First-principles data

We ran r2SCAN on Ni$_{2}$Pd$_{5}$Sb (I4/mmm) (remark: doubtful) and found that its formation energy from the elements is -0.17 eV/atom.
We ran r²SCAN+rVV10 on AgSbO2 (Pma2) (remark: doubtful: it includes the strain energy of another functional's geometry) and found that its formation energy from the elements is -0.95 eV/atom.
When Pt$_{3}$Ti (Pmmn) is calculated with HSE06 (remark: doubtful: it includes the strain energy of another functional's geometry), the formation energy from the elements is -0.96 eV/atom.
When CoKO$_{2}$ (P6$_{3}$/mmc) is calculated with r2SCAN, the formation energy from the elements is -1.44 eV/atom.
When CdCs$_{2}$GeTe$_{4}$ (I$\bar{4}$2m) is calculated with PBEsol, the formation energy from the elements is -0.58 eV/atom.
When W$_{3}$Ti$_{3}$CN$_{5}$ (P3m1) is calculated with PET-OMat-S (machine-learned potential), the formation energy from the elements is -0.78 eV/atom.
When Ti2SiGe (C2/m) is calculated with WC (remark: doubtful: it includes the strain energy of another functional's geometry), the formation energy from the elements is -0.57 eV/atom.
We ran LDA on W$_{4}$HfSe$_{10}$ (P$\bar{3}$m1) (remark: doubtful: it includes the strain energy of another functional's geometry) and found that its formation energy from the elements is -0.48 eV/atom.
When Ga$_{2}$NiLu$_{3}$Ge$_{3}$ (P$\bar{6}$2m) is calculated with PET-OMat-S (machine-learned potential), the formation energy from the elements is -0.57 eV/atom.
We ran r2SCAN on In$_{3}$Cu$_{4}$Mn (P3m1) and found that its formation energy from the elements is 0.21 eV/atom.
We ran MS2 on PtSrP$_{6}$ (C2/m) (remark: doubtful: it includes the strain energy of another functional's geometry) and found that its formation energy from the elements is -0.46 eV/atom.
When ZnAg$_{2}$La (C2/c) is calculated with HSE06 (remark: doubtful: it includes the strain energy of another functional's geometry), the formation energy from the elements is -0.26 eV/atom.
We ran r2SCAN on CdYCsCl$_{6}$ (P312) and found that its formation energy from the elements is -2.16 eV/atom.
When Sn2Si4C5Ge (Pmm2) is calculated with HSE06, the formation energy from the elements is 0.38 eV/atom.
When Cd$_{4}$GeTe$_{5}$ (R$\bar{3}$m) is calculated with LDA (remark: doubtful: it includes the strain energy of another functional's geometry), the formation energy from the elements is -0.22 eV/atom.
When CSe$_{2}$ (P4$_{2}$/mnm) is calculated with rVV10, the formation energy from the elements is 0.69 eV/atom.
We ran PBEsol on CoFe$_{2}$B$_{2}$ (Immm) and found that its formation energy from the elements is -0.33 eV/atom.
We ran PBEsol on Na4Ba2SrCaBi4 (C2/m) and found that its formation energy from the elements is -0.72 eV/atom.
When Au$_{6}$NiPd (I4/mmm) is calculated with PBEsol, the formation energy from the elements is 0.01 eV/atom.
We ran r²SCAN+rVV10 on ZrMgTe$_{2}$ (P6$_{3}$/mmc) and found that its formation energy from the elements is -0.95 eV/atom.
We ran GAM on VMgCl$_{6}$ (R$\bar{3}$) (remark: doubtful: it includes the strain energy of another functional's geometry) and found that its formation energy from the elements is -1.15 eV/atom.
We ran HSE06 on RhLuNaSb (P4$_{2}$22) (remark: doubtful: it includes the strain energy of another functional's geometry) and found that its formation energy from the elements is -0.55 eV/atom.
When ordered Sn$_{0.5}$Si$_{2.5}$C (Pmm2) is calculated with PET-OMAD-S (machine-learned potential), the formation energy from the elements is 0.41 eV/atom.
We ran PBEsol on MgCd3Zn2Se6 (Cm) and found that its formation energy from the elements is -0.68 eV/atom.